Simulation summary

With r2SCAN+rVV10, we obtain for HfCl4 adsorbed on bare hexagonal La2O3(0001) (coverage 0.83 per nm², intact) a min. d(Cl–La), adsorbate Cl to surface La of 3.18 Å, a min. d(Hf–O), adsorbate Hf to surface O of 1.89 Å and a largest Hf-Cl bond length change upon adsorption of 0.237 Å.